Task: estimate the HSE06 ΔSCF on r²SCAN+rVV10 geometries result for an O atom (in C10H24N3O3W; bonded to H and O; accepting 2 H bonds from O, donating an H bond to O) of the adsorbed product of the step O-W(NtBu)2(NMe2)* + O3 → O-W(NtBu)2(NMeCH2-OOOH)* (earlier: W(NtBu)2(NMe2)2 binds at O-H and loses NMe2 as HNMe2) on α-cristobalite SiO2(101) surface with 4.9 single silanol groups per nm² (adsorption density 0.61 nm⁻²) (remark: its lab check passed, but had no case like this; the product may have lower forms; less sure, as electrons probably drifted into a level that the hole pulls down).
Answer: O 1s core-level binding energy (CLBE, from the surface's pre-adsorption vacuum level, aligned to one measured peak) 539.41 eV and O 1s chemical shift referenced to the substrate's own O 1s line 1.46 eV